DFT results

When the etch step (*Si)2SiF2 + HCl(g) → (*Si)SiClF2 + *SiH (HCl breaking the Si-Si back bond; once the site has reacted with 1 F2) on F/Si(111) at a coverage of one F on every top-layer Si atom (1.15 nm² surface cell) is calculated with r²SCAN+rVV10 (remark: this method missed its lab check on barriers; an adsorbed atom starts beneath the surface; other bonds change too), the energy barrier for the reverse reaction is 1.97 eV.
When the etch step (*Si)GeCl3 → *SiCl + GeCl2(g) (GeCl2 leaving; once the site has reacted with 2 HCl) on dimerized Si0.5Ge0.5(100)-(2×1) with all dimer atoms singly capped by chlorine (at the Ge initially coordinated to three Cl (2.15, 2.16, 2.16 Å) and one Si (2.45 Å), cleavage of its 2.16 and 2.45 Å bonds, 1.22 nm² surface cell) is calculated with RPBE//r²SCAN+rVV10 (remark: r2SCAN+rVV10 missed its lab check on barriers; includes the strain of a crowded layer; may include the relief of strain in an etched pit; one random arrangement of the alloy), the reverse activation energy relative to the adsorbed products is 1.65 eV.